DFT results

- α-cristobalite SiO2(101) with 4.9 single silanols per nm², C atom (in C4H12NOSi; bonded to 3 H and Si) of the adsorbed product of the step O-SiMe2(NMe2)* + N2O → O-SiMe(NMe2)(OMe)* + N2 (earlier: SiMe2(NMe2)2 binds at O-H and loses NMe2 as HNMe2), coverage 0.61 per nm²: HSE06 ΔSCF on r2SCAN+rVV10 geometries (remark: not checked against measurements; the product may have lower forms) core-level C 1s binding-energy shift (relative to C bonded to 3 H and Si in gaseous SiMe2(NMe2)2) 0.83 eV
- amorphous Al2O3 with 7.2 OH per nm², C atom (bonded to 3 H and F) of intact adsorbed CH3F, coverage 0.90 per nm²: HSE06 ΔSCF on r2SCAN+rVV10 geometries (remark: not checked against measurements; one small patch, and a learned potential made the glass; the surface is metastable, as it has a lower form; less sure, as electrons probably drifted into a level that the hole pulls down) core-level C 1s binding-energy shift (relative to C bonded to 3 H and F in gaseous CH3F) -0.27 eV
- clean (100) surface of silicon with p(2×2) ordering of buckled dimers, C atom (in C5H7O; bonded to 2 C, and to Si of the surface) of reacted acetylacetone (enol) (split into C5H7O (on Si) and OH (on Si)), 0.85 nm⁻² coverage: r2SCAN ΔSCF on r2SCAN+rVV10 geometries (remark: not checked against measurements; other products may be lower; less sure, as electrons probably drifted into a level that the hole pulls down) core-level C 1s binding-energy shift (relative to C bonded to O and 2 C in gaseous Hacac, 1.31, 1.38 and 1.49 Å from its heavy neighbours) -3.74 eV, final-state (screening) part of the C 1s shift (relative to C bonded to O and 2 C in gaseous Hacac, 1.31, 1.38 and 1.49 Å from its heavy neighbours) -3.67 eV
- pristine ruthenium (0001) substrate, C atom (in C8H24N4Ta; bonded to 3 H and N; one of 8 alike) of the adsorbed product of the step Ta(NMe2)5 → Ta(NMe2)4* + NMe2*, 0.99 nm⁻² coverage: RPBE ΔSCF on r2SCAN+rVV10 geometries (remark: not checked against measurements; the product may have lower forms) core-level C 1s binding-energy shift (relative to C bonded to 3 H and N in gaseous Ta(NMe2)5, after adding the adsorbate-free surface's work function) -0.07 eV
- pristine molybdenum (110) substrate, C atom (in C4H4S; bonded to H, C and S, and to Mo of the surface) of reacted thiophene (rearranged), 0.89 nm⁻² coverage: PBEsol ΔSCF on r2SCAN+rVV10 geometries (remark: not checked against measurements; other products may be lower) core-level C 1s binding-energy shift (relative to C bonded to H, C and S in gaseous thiophene, after adding the adsorbate-free surface's work function) -1.94 eV
- hydroxylated monoclinic HfO2 (-111) facet with 2.3 terminal OH and 2.3 μ-OH groups per nm², C atom (bonded to 3 H and Si; one of 3 alike) of intact adsorbed trimethyl(pyrrolidino)silane, 0.76 nm⁻² coverage: r2SCAN ΔSCF on r2SCAN+rVV10 geometries (remark: not checked against measurements) core-level C 1s binding-energy shift (relative to C bonded to 3 H and Si in gaseous SiMe3(NC4H8)) -0.33 eV, initial-state part of the C 1s shift (relative to C bonded to 3 H and Si in gaseous SiMe3(NC4H8)) 0.86 eV, final-state (screening) part of the C 1s shift (relative to C bonded to 3 H and Si in gaseous SiMe3(NC4H8)) -1.19 eV